Task: estimate the r2SCAN+DMFT at 600 K, paramagnetic result for spinel cobalt(II) chromite (double counting: following, kelvin: 600).
Answer: paramagnet's largest lasting local moment along one axis by DMFT 2.90 μB and largest instantaneous local moment along one axis by DMFT 3.04 μB

Q: What does r2SCAN+DMFT at 600 K, paramagnetic give for triclinic Cu5O2(AsO4)2 (P-1, No. 2) (double counting: following, kelvin: 600)?
A: The paramagnet's largest lasting local moment along one axis by DMFT is 0.88 μB and the largest instantaneous local moment along one axis by DMFT is 0.94 μB.